Formula & Symmetry & System & Method & Remark & Result \\
\hline
amorphous SiO$_2$ with 4.1 OH/nm² & - & reaction [C2HN3]H* + RuO4 → [C2HN3]ORuO2(OH)* at a full inhibitor layer of 1,2,4-triazole (bound by triazole + OH* → C2H2N3* + H2O; 3.4 per nm²), 1.45 nm² cell & optB88-vdW//r2SCAN+rVV10 & not checked against measurements; one patch of a glass that a learned potential made; the slab has a lower form & E$_{TS}$ − E(separated reactants) 0.59 eV; transition-state energy relative to the adsorbed state 1.13 eV; reaction energy from the separated reactants to the adsorbed products -1.36 eV \\
pristine Ru(0001) slab & - & band of the torsion of CH3 bonded to three Ru (one mode per cell) at the reacting site before the step Me* + H* → CH4 (earlier: CH4 dissociates at a bond to H), 1.0 nm² cell & r2SCAN+rVV10 & such values missed their lab check in r2SCAN+rVV10 & ω$_{harm}$ 482 cm⁻¹; harmonic frequency ω of the deuterated analog (D for H) 343 cm⁻¹ \\
tantalum mononitride & Fm$\bar{3}$m, no. 225 & (100)-oriented surface, 15.4 Å slab, cut between atomic planes 2.20 Å apart, with Ta and N outermost on both sides, reconstructed in a cell of 4.40 × 4.40 Å, for the Ta atom 2.32 Å below the outermost atom & DFT-r2SCAN & in r2SCAN the structure is unstable, or nearly so, even before it's strained; may depend on the slab's thickness; r2SCAN probably overstates the clean faces' magnetism & q$_{Bader}$ 1.67 e; minimum Ta-N distance 2.174 angstrom \\
gas-phase reaction SiMe3(NHSiMe3) → SiMe2(NHSiMe3) + Me & - & - & a collision-limit estimate on CCSD(T)//PBE0-D3(BJ) & not checked against measurements & log₁₀ of the upper-bound high-pressure-limit rate coefficient in s⁻¹ at 200 °C -23.4; log₁₀ of the upper-bound high-pressure-limit rate coefficient in s⁻¹ at 300 °C -16.0; log₁₀ of the upper-bound high-pressure-limit rate coefficient in s⁻¹ at 400 °C -10.9 \\
gas-phase dissociative ionization e⁻ + IrCp(CO)(NH3) → Ir(CO)(NH3)⁺ + Cp + 2 e⁻ & - & - & PBE0-D3(BJ)//ωB97X-D3(BJ) & not checked against measurements & thermochemical onset at 0 K 10.40 eV \\
clean (110) surface of tungsten & - & reaction HfCp(NMe2)3 → Hf(C5H5)(NMe2)2* + NMe2* (HfCp(NMe2)3 = (cyclopentadienyl)tris(dimethylamido)hafnium) at a full inhibitor layer of pyrrole (bound by pyrrole → C4H4N* + ½ H2; 4.7 per nm²), less one molecule per cell,, 1.48 nm² cell, gas at 10 Pa & transition-state theory on optB88-vdW//r2SCAN+rVV10 & not checked against measurements; from a constrained structure, not a true saddle; the inhibitors move aside, over an unknown barrier; with estimated vibrations & base-10 logarithm of the unimolecular rate constant from the adsorbed state in s⁻¹ at 250 °C -15.7 \\
zinc-blende GeSi & F-43m & Hf on Ge's site, ordered model, neutral, Hf relaxed off the site, 1e20 defects/cm³ & HSE06 (partly with r2SCAN force constants) + T-matrix and Boltzmann transport & the same calculation in r2SCAN missed its lab check; from a small supercell, whose images affect the defect strongly; the real, disordered material conducts heat much less well & average defect scattering rate of 0.5 THz phonons from mass contrast alone 0.021 ns⁻¹; average defect scattering rate of 1 THz phonons from mass contrast alone 0.44 ns⁻¹; average defect scattering rate of 1.5 THz phonons from mass contrast alone 3.8 ns⁻¹; average defect scattering rate of 2 THz phonons from mass contrast alone 41 ns⁻¹; average defect scattering rate of 3 THz phonons from mass contrast alone 57 ns⁻¹; average defect scattering rate of 4 THz phonons from mass contrast alone 35 ns⁻¹ \\
technetium–lutetium neutral-atom pair in isolation & - & lowest electronic state found & scalar-relativistic r2SCAN & - & HOMO energy at 0.8 Å -5.89 eV; HOMO energy at 0.9 Å -5.17 eV; HOMO energy at 1 Å -4.65 eV; HOMO energy at 1.1 Å -4.31 eV; HOMO energy at 1.2 Å -4.11 eV; HOMO energy at 1.3 Å -4.02 eV \\
bare buckled-dimer Si(100)-p(2×2) surface & - & gain peak (mostly the antisymmetric deformation of CH3 bonded to N) in the infrared difference spectrum (after less before, reacting groups only, field normal to the surface, 20 cm-1 line width) of the step SiMe3(NMe2) → SiMe3* + NMe2*, 1.2 nm² cell & r2SCAN+rVV10 & not checked against measurements; this method's intensities are noisy on Si and Ge, and weak ones by twofold or more; the product may have lower forms & IR band strength gained per cell, quoted for a single line with the same peak height 8.4 km/mol \\
zinc-blende cadmium telluride & F$\bar{4}$3m, no. 216 & Te-site Sn (SnTe) & DD-RSH-CAM & - & shortest Sn–Cd bond length, q = -1 2.70 angstrom; Sn off-site displacement, q = -1 0.10 angstrom; shortest Sn–Cd bond length, q = -2 2.67 angstrom; Sn off-site displacement, q = -2 0.11 angstrom \\
an N vacancy near the interface of Si3N4 on the polar faces of GaN & - & 6.0 Å into the GaN from interface 2, the N face, (000-1), of GaN against Si3N4, total charge +2, reaction: H in the N vacancy → the vacancy + H on a nearby anion & HISS & one path at one site in one model; not checked against measurements & E$_{TS}$ − E$_{IS}$ 2.62 eV \\
rutile-type TiO$_2$ with 1 Si substituted for Ti per 8 formula units & - & (110) film clamped to the lattice of MoO2, space group Cm, the ideal rutile cell's axes a ≤ b & DFT (LDA) & not checked against measurements; for one orientation of the dopants; undoped rutile TiO2 comes out much too soft; includes local shifts around the defects & mean polar displacement Δ_Ti along a 0.026 angstrom; average polar shift of Ti in the b direction 0.026 angstrom; avg. Ti polar shift ∥ c 0.007 angstrom \\
boron–rhodium neutral-atom pair in isolation & - & lowest electronic state found, relative to the separate atoms & scalar-relativistic MP2 & not checked against measurements & interatomic potential at 0.125 Å 10303.1 eV; interatomic potential at 0.15 Å 7459.9 eV; interatomic potential at 0.2 Å 4399.3 eV; interatomic potential at 0.25 Å 2821.3 eV; interatomic potential at 0.3 Å 1860.5 eV; interatomic potential at 0.35 Å 1262.7 eV \\
indium gallium zinc oxide & R3m, no. 160 & Ga-site B (BGa), ordered model, neutral, averaged over directions & r2SCAN + T-matrix and Boltzmann transport & this method missed its lab check; the real, disordered material conducts heat much less well & κ$_{ph}$ (T = 300 K, n$_{def}$ = 1 × 10¹⁷ cm⁻³) 24.8 W m-1 K-1; phonon thermal conductivity at 300 K and a defect density of 1 × 10¹⁸ cm⁻³ 24.7 W m-1 K-1; lattice thermal conductivity at 300 K for a defect concentration of 1 × 10¹⁹ cm⁻³ 24.2 W m-1 K-1; lattice thermal conductivity at 300 K for a defect concentration of 1 × 10²⁰ cm⁻³ 20.6 W m-1 K-1; lattice part of the thermal conductivity at 300 K with 1 × 10²¹ defects per cm³ 12.2 W m-1 K-1 \\
HfO(OH) → HfO + OH (gas phase) & - & - & ωB97M-V//ωB97X-D3(BJ) & not checked against measurements & bond dissociation energy at 0 K 4.60 eV \\
non-crystalline In–Ga–Zn oxide with [In]:[Ga]:[Zn] = 3:1:2 & - & Zn atom (bonded to 4 O; 2.38 Å from the defect) at interstitial H (charge -1; as a hydroxyl; nearest metals Zn at 2.4 Å, Zn at 2.4 Å, Zn at 2.6 Å, In at 2.6 Å and In at 2.7 Å) & HSE06 on r2SCAN geometries & such values missed their lab check; a learned potential made the glass; it may ionize in a larger cell; metals trap two of the electrons, and in HSE06 such forms are almost never as stable as charge +1 & ⁶⁷Zn C_Q 11.4 MHz \\
amorphous Si2N2O with 1.7 NH2, 3.4 OH and 3.4 NH per nm² & - & HfCl4 adsorbed, 1.18 nm² cell & transition-state theory on r2SCAN+rVV10 & not checked against measurements; includes a surface proton's move; one patch of a glass that a learned potential made; the slab has a lower form & k$_B$ T² d ln k$_{des}$/dT for molecular desorption at 250 °C 1.75 eV; log₁₀ of the Arrhenius prefactor for desorption of the intact molecule, in s⁻¹, at 250 °C 17.8; log10(k$_{des}$/s⁻¹) for molecular desorption at 150 °C -3.0; log10(k$_{des}$/s⁻¹) for molecular desorption at 250 °C 1.0; log10(k$_{des}$/s⁻¹) for molecular desorption at 350 °C 3.7; log10(k$_{des}$/s⁻¹) for molecular desorption at 450 °C 5.6 \\
copper–krypton neutral-atom pair in isolation & - & lowest electronic state found, spin-unrestricted & scalar-relativistic Hartree-Fock & unlike r2SCAN's & N↑ − N↓ at 0.25 Å separation 3; N↑ − N↓ at 0.4 Å separation 3 \\
elementary step *Al(CH$_3$CH(CH$_2$)CH$_3$)2 → *Al(CH$_3$CH(CH$_2$)CH$_3$) + *CH$_3$CH(CH$_2$)CH$_3$ over the Al–Ir-terminated IrAl (110) facet & - & - & harmonic transition-state theory on r2SCAN+rVV10//rev-vdW-DF2 & the same calculation in rev-vdW-DF2 missed its lab check on barriers & 200 °C forward rate constant, log10(k/s⁻¹) 8.1; 300 °C forward rate constant, log10(k/s⁻¹) 8.9; 400 °C forward rate constant, log10(k/s⁻¹) 9.5; log10 of the backward rate constant in site⁻¹ s⁻¹ at 300 °C and unit coverages 6.4 \\
a-Si$_3$N$_4$ with an areal density of 4.3 per nm² for NH$_2$ and 4.3 per nm² for NH & - & reaction [C4H8O]* + Ru(dmbd)(CO)3 → [C4H8O]Ru(dmbd)(CO)2* + CO (Ru(dmbd)(CO)3 = tricarbonyl(2,3-dimethylbutadiene)ruthenium) at a full inhibitor layer of butanal (bound by butanal → C4H8O*; 0.9 per nm²), 1.16 nm² cell, gas at 10 Pa & transition-state theory on r2SCAN+rVV10 & not checked against measurements; a spectator ligand has slipped on or left its metal; its edge-sharing tetrahedra may be unusually reactive; no saddle was found; one patch of a glass that a learned potential made; the products lie above the transition state; the slab has a lower form; with estimated vibrations & log10(net TOF / s⁻¹) at 150 °C, without competing reactions -22.9; log10(net TOF / s⁻¹) at 250 °C, without competing reactions -18.4; log10(net TOF / s⁻¹) at 350 °C, without competing reactions -15.4 \\
wurtzite AlN & P63mc & interstitial C, charge +1, spin 1/2, about Cs symmetry, nucleus: Al with 3 N at 1.85 to 1.86 Å and 1 C at 1.95 Å, 2.72 Å from the atom with the most spin, mean of 2 alike & DD-PBE0 on HSE06 geometries & - & ²⁷Al quadrupolar coupling constant 9.98 MHz; spin density integrated over the atom's Voronoi cell 0.064 electrons \\
bare Cu(111) & - & reaction 2 C6H5S* → (C6H5S)2 at a full inhibitor layer of benzenethiol (bound by PhSH → C6H5S* + ½ H2; 5.4 per nm²), 1.48 nm² cell & RPBE//r2SCAN+rVV10 & r2SCAN+rVV10 missed its lab check on layers' densities and losses; from a constrained structure, not a true saddle & activation energy barrier 1.44 eV \\
pristine NiSi(010) in the Pnma setting with b as the smallest lattice parameter & - & Si atom (in C2H6ClSi; bonded to 2 C and Cl, and to Si of the surface) of reacted SiMe2Cl2 (split into C2H6ClSi (on Ni and Si) and Cl (on Si)), coverage 0.89 per nm² & PBEsol ΔSCF on r2SCAN+rVV10 geometries & its lab check passed, but had no case like this; the thin slab distorts; the surface is metastable, as it has a lower form; other products may be lower & E$_B$(Si 2p3/2) (E$_F$ = 0, calibrated to one experimental line) 100.62 eV; ΔE$_B$(Si 2p3/2) relative to the substrate line 0.86 eV \\
4H-SiC & P63mc & Zr on C's site, 4H polytype, quasi-cubic (k) C site, charge +2, Zr relaxed off the site, no free-carrier scattering, 1e20 defects/cm³ & PBEsol (partly with r2SCAN force constants) + T-matrix and Boltzmann transport & the same calculation in r2SCAN missed its lab check on dopants that give free carriers; the defect's scattering is probably a little low; from a small supercell, whose images affect the defect strongly & average phonon-defect scattering rate at 2 THz 2.7 ns⁻¹; average phonon-defect scattering rate at 3 THz 250 ns⁻¹; average phonon-defect scattering rate at 4 THz 130 ns⁻¹; average phonon-defect scattering rate at 6 THz 190 ns⁻¹; average phonon-defect scattering rate at 8 THz 220 ns⁻¹; average phonon-defect scattering rate at 12 THz 240 ns⁻¹ \\
non-crystalline In–Ga–Zn oxide with [In]:[Ga]:[Zn] = 2:2:1 & - & O atom (bonded to 1 In, 1 Ga and 2 Zn at 1.87 to 2.47 Å), defect-free, quenched sample 4 & HSE06 on r2SCAN geometries & such values missed their lab check; a learned potential made the glass & C_Q(¹⁷O) 3.97 MHz \\
3R-molybdenum(IV) sulfide & - & O interstitial (O$_\text{i}$) & r2SCAN+rVV10 & - & QTAIM charge of the O atom with the defect in the 0 charge state -1.25 e \\
gold & Fm$\bar{3}$m, no. 225 & free-standing 1.86 nm thick (100) film, 9 atomic layers, 300 K, current along [011] & PBEsol on rescaled r2SCAN geometries & not checked against measurements & Sharvin conductance per unit width 20.8 G₀/nm; ballistic electrical conductance divided by cross-section area 0.878 ×10¹⁵ S/m²; (G$_{bal}$/A)/(G$_{bal}$/A)_bulk 0.956; CRTA conductivity divided by the bulk value at identical τ 0.891 \\
titanium-doped HfO$_2$ in the polar Pca2_1 phase, Ti on 12.5% of cation sites & - & stress-free, one quasi-random Hf28Ti4O64 cell, single domain, axis 1 the long one and 3 along the polarization as counted from fluorite & r2SCAN+rVV10 & not checked against measurements & stiffness tensor element c$_{11}$ 337 GPa; stiffness tensor element c$_{22}$ 402 GPa; stiffness tensor element c$_{33}$ 391 GPa; stiffness tensor element c$_{23}$ 121 GPa; stiffness tensor element c$_{13}$ 83 GPa; stiffness tensor element c$_{12}$ 123 GPa \\
gas-phase reaction Y(nacnac)3 → Y(nacnac)2 + nacnac & - & nacnac: N,N'-dimethyl-2,4-pentanediiminato & a collision-limit estimate on r2SCAN-D4//PBE0-D3(BJ) & not checked against measurements; the functionals disagree widely & log₁₀ of the upper-bound high-pressure-limit rate coefficient in s⁻¹ at 200 °C -24.0; log₁₀ of the upper-bound high-pressure-limit rate coefficient in s⁻¹ at 300 °C -16.0; log₁₀ of the upper-bound high-pressure-limit rate coefficient in s⁻¹ at 400 °C -10.4 \\
intermediate in the aqueous cleavage of the Si-O bond of Si(OSiH3)(CH3)2-OSiH3 (a cluster model of a low-k organosilicate) by HF2⁻ & - & 3 further explicit waters, etchant at 1 mol/L, associative path; at this point: adduct & ωB97M-V/SMD//B3LYP-D4 & - & WBI of the Si–O bond to the leaving group 0.41; partial charge on the central Si from IAO population analysis 1.69 e; IAO charge on the leaving O -0.94 e; Wiberg bond order of the new Si–F bond 0.41 \\
gaseous MoOCl(OMe) & - & name: chloro(methoxo)oxomolybdenum & ωB97M-V without VV10//ωB97X-D3(BJ) & not checked against measurements & mean static electronic polarizability ⟨α⟩ 11.2 Å3 \\
gas-phase dissociation Ga(NMe2)2⁻ → Ga(NMe2) + NMe2⁻ & - & - & ωB97M-V//ωB97X-D3(BJ) & not checked against measurements & fragmentation energy at 0 K 2.17 eV \\